* LuCmSe3 (Cmcm): r2SCAN+rVV10 Lu–Se nearest-neighbor distance 2.72 Å, minimum Cm–Se interatomic distance 2.88 Å
* SrGa4Se7 (Pmn21): r2SCAN+rVV10 Ga–Se nearest-neighbor distance 2.37 Å, Sr–Se nearest-neighbor distance 3.21 Å
* Mg13Rh (C2/m): r2SCAN meta-GGA Mg–Rh nearest-neighbor distance 2.83 Å, Mg–Mg nearest-neighbor distance 2.92 Å
* YScFe4B4 (P4/mmm): r2SCAN meta-GGA B–B nearest-neighbor distance 1.84 Å, Fe–B nearest-neighbor distance 2.09 Å, Sc–B nearest-neighbor distance 2.59 Å, Y–B nearest-neighbor distance 2.75 Å
* CrNb2O6 (C2/c): r2SCAN+U Nb–O nearest-neighbor distance 1.82 Å, Cr–O nearest-neighbor distance 1.97 Å
* Zr2Ti2In3 (Cmmm): r2SCAN meta-GGA Ti–Ti nearest-neighbor distance 2.74 Å, Zr–Ti nearest-neighbor distance 2.91 Å, Ti–In nearest-neighbor distance 3.01 Å, In–In nearest-neighbor distance 3.03 Å
* BaCu2Au9 (I41/amd): r2SCAN meta-GGA Cu–Au nearest-neighbor distance 2.67 Å, Ba–Au nearest-neighbor distance 3.49 Å
* NiSe4S2Br2 (P-1): r2SCAN+rVV10 Se–S nearest-neighbor distance 2.19 Å, Ni–Se nearest-neighbor distance 2.29 Å, Ni–Br nearest-neighbor distance 2.31 Å
* KIn4I5 (I4/m): r2SCAN+rVV10 In–I nearest-neighbor distance 3.44 Å, K–I nearest-neighbor distance 3.45 Å
* Y2ScRu (Imm2): r2SCAN meta-GGA Sc–Ru nearest-neighbor distance 2.62 Å, Y–Ru nearest-neighbor distance 2.84 Å
* SrHfBi3 (Pbcm): r2SCAN+rVV10 Hf–Bi nearest-neighbor distance 2.96 Å, Bi–Bi nearest-neighbor distance 3.29 Å, Sr–Bi nearest-neighbor distance 3.51 Å
* NbRhIrZn (F-43m): r2SCAN meta-GGA Nb–Ir nearest-neighbor distance 2.68 Å, Nb–Rh nearest-neighbor distance 2.68 Å, Rh–Zn nearest-neighbor distance 2.68 Å